DFT results

Q: What does GGA-PBEsol give for SnCu2STe2 (Cmc21)?
A: The formation energy per atom is -0.2 eV/atom.

Q: What does r²SCAN give for AlTa (Cmmm)?
A: The formation energy per atom is -0.3 eV/atom.
Experiment gives AlTa (phase not stated) a formation enthalpy of -19.2 kcal/mol (298 K).

Task: estimate the vdW-DF-C09 result for LaFBrI (R3m).
Answer: formation energy per atom -3.1 eV/atom

Q: What does HSE give for Mo4TiNb (Cmmm)?
A: The formation energy per atom is -0.1 eV/atom.

Task: estimate the r²SCAN result for Cu2W2NbTa3 (Pmm2).
Answer: formation energy per atom 0.0 eV/atom

Task: estimate the SCAN result for CuBe2 (Fd-3m).
Answer: formation energy per atom -0.2 eV/atom

Task: estimate the LDA result for Zn2Cu4Y (I4/mmm) (remark: doubtful: it includes the strain energy of another functional's geometry).
Answer: formation energy per atom -0.2 eV/atom

Q: What does HSE give for AlTaTiC (P-6m2) (remark: doubtful: it includes the strain energy of another functional's geometry)?
A: The formation energy per atom is -0.8 eV/atom.

Task: estimate the r²SCAN result for LaZr5Al4 (P4/mmm).
Answer: formation energy per atom -0.3 eV/atom

Task: estimate the LDA result for GaLuRb2BrCl5 (P1) (remark: doubtful: it includes the strain energy of another functional's geometry).
Answer: formation energy per atom -2.0 eV/atom

Task: estimate the r²SCAN result for CuAuMg4 (I422).
Answer: formation energy per atom -0.3 eV/atom

Q: What does r²SCAN give for Mo2Al (Cmcm)?
A: The formation energy per atom is -0.1 eV/atom.

Task: estimate the r²SCAN result for Ca4BaTe5 (C2/m).
Answer: formation energy per atom -1.9 eV/atom

Q: What does PET-MAD-S 1.6 (machine-learned potential) give for SnMgF6 (R-3)?
A: The formation energy per atom is -2.8 eV/atom.

Q: What does PET-OMat-S (machine-learned potential) give for NiPt5Co2 (I4/mmm)?
A: The formation energy per atom is -0.1 eV/atom.

Q: What does N12 give for YPt2Cu (P4/mmm)?
A: The formation energy per atom is -0.8 eV/atom.

Q: What does GGA-PBEsol give for Pd2Cd5Cu (Cmmm)?
A: The formation energy per atom is -0.2 eV/atom.

Q: What does WC give for ZnVSrF6 (P312)?
A: The formation energy per atom is -3.0 eV/atom.

Q: What does LDA give for Zn2AgLa (Fm-3m)?
A: The formation energy per atom is -0.2 eV/atom.

Q: What does MS2 give for Al5CuZr (P4/mmm)?
A: The formation energy per atom is -0.3 eV/atom.

Task: estimate the r²SCAN result for Ru3Ti2 (I4/mmm).
Answer: formation energy per atom -0.5 eV/atom

Task: estimate the rVV10 result for W4S5Se3 (P3m1).
Answer: formation energy per atom -0.7 eV/atom

Task: estimate the LDA result for AlInCu2Pt2Ti2 (P-4m2) (remark: doubtful: it includes the strain energy of another functional's geometry).
Answer: formation energy per atom -0.6 eV/atom

Task: estimate the HSE result for Zn4Si (I-42m).
Answer: formation energy per atom 0.3 eV/atom